Computed values

MnGeO5B (space group P-1) | r²SCAN+U (remark: the magnetic order is undecided) | largest atomic moment: 3.42 μB | magnetisation: 0.64 T | lead of parallel spins over the best other order: 0.0 meV per magnetic atom
Cu3FeSc3RhO9 (space group P3m1) | r²SCAN+U | largest atomic moment: 3.75 μB | magnetisation: 0.00 T | lead of parallel spins over the best other order: -264 meV per magnetic atom
RhSc2O5 (space group Cc) | r2SCAN (remark: the magnetic order is undecided) | largest atomic moment: 0.40 μB | magnetisation: 0.10 T | size of the spin polarisation at Fermi level: 50 % | lead of parallel spins over the best other order: 0.0 meV per magnetic atom
Ni3Fe3Sb4 (space group P-1) | r²SCAN+rVV10 | largest atomic moment: 2.76 μB | magnetisation: 0.00 T | size of the spin polarisation at Fermi level: 0.00 % | lead of parallel spins over the best other order: -16 meV per magnetic atom
Nb3Te5 (space group C2/m) | r²SCAN+rVV10 | largest atomic moment: 0.97 μB | magnetisation: 0.00 T | size of the spin polarisation at Fermi level: 0.00 % | lead of parallel spins over the best other order: -29.5 meV per magnetic atom
AuCo4Cu5Ca2Ge4O24 (space group P222) | HSE06 | largest atomic moment: 0.74 μB | magnetisation: 0.06 T
HfFeTe2 (space group P3m1) | r2SCAN (remark: the magnetic order is undecided) | largest atomic moment: 2.44 μB | magnetisation: 0.00 T | size of the spin polarisation at Fermi level: 0.00 % | lead of parallel spins over the best other order: -1 meV per magnetic atom
CrFeMnCoN4 (space group I-4) | r2SCAN | largest atomic moment: 3.22 μB | magnetisation: 0.27 T | size of the spin polarisation at Fermi level: 100 % | lead of parallel spins over the best other order: -291 meV per magnetic atom